Q: What does DFT (r2SCAN) give for Heusler InPd2Mg?
A: The dissimilarity of the filled palladium d states to those of copper is 0.18 eV.